Computed values

Formula & Space group & Theory & Result \\
\hline
Sc2Pt2Si & C2/c & r²SCAN & electronic density of states N(E_F) with SO coupling 0.46 per eV per atom; atomization energy per atom with SOC 5.78 eV per atom \\
Ni3Rh3Ir2 & C2/m & r²SCAN & C46 4.6 GPa \\
KCuThSe3 & Cmcm & r2SCAN+rVV10 & E_hull 0.0 meV/atom; E_coh per atom 4.78 eV per atom; density 5.84 g/cc; formation energy with SOC -1.528 eV per atom \\
Na2Cl3F6 & C2/c & r²SCAN & electric field gradient V_zz at Na -0.66 ×10²¹ V/m²; (V_xx − V_yy)/V_zz at the Na site 0.42; magnitude of the Na quadrupole coupling constant 1.67 MHz; Na NQR frequency ν_NQR (highest line) 0.859 MHz \\
Ca2MgMoN4 & Pmn21 & r²SCAN & formation energy per atom -1.10 eV per atom \\
Hf4Rh5Ir & C2/m & r²SCAN & unscreened Drude plasma frequency ħω_p 3.19 eV; lowest principal unscreened plasma frequency 2.94 eV; lowest plasmon energy 21.03 eV; solar absorptance α_s (opaque) 45 %; visible light transmittance of a 10 nm film 22 %; width of the photon-energy range with hyperbolic dispersion 0.00 eV \\
SrLaAuSn & F-43m & r²SCAN & bare plasma frequency ω_pl 0.48 eV; square root of the mean-square Fermi velocity 3.31 ×10⁵ m/s; resistivity–mean free path product (ρλ) 807 ×10⁻¹⁶ Ω m² \\
Na3Ag3MgBr8 & R-3m & r2SCAN+rVV10 & V/N 25.8 A^3/atom \\
Ca2ZnIn3 & Cm & r²SCAN & formation energy per atom -0.51 eV per atom \\
SrPdScSe3 & Cmcm & r²SCAN & electric field gradient V_zz at Sr 0.87 ×10²¹ V/m²; (V_xx − V_yy)/V_zz at the Sr site 0.52; magnitude of the Sr quadrupole coupling constant 6.42 MHz; Sr NQR frequency ν_NQR (highest line) 1.05 MHz; electric field gradient V_zz at Sc 1.08 ×10²¹ V/m²; (V_xx − V_yy)/V_zz at the Sc site 0.61 \\
CsRb2Al3F12 & R-3m & r²SCAN & magnitude of the Rb quadrupole coupling constant 15.9 MHz; Rb NQR frequency ν_NQR (highest line) 7.93 MHz; electric field gradient V_zz at Al -3.46 ×10²¹ V/m²; (V_xx − V_yy)/V_zz at the Al site 0.07; magnitude of the Al quadrupole coupling constant 12.3 MHz; Al NQR frequency ν_NQR (highest line) 3.67 MHz \\
NaBaAlS3 & Pnma & r²SCAN & E_hull 0.0 meV/atom; E_coh per atom 4.39 eV per atom; density 3.13 g/cc \\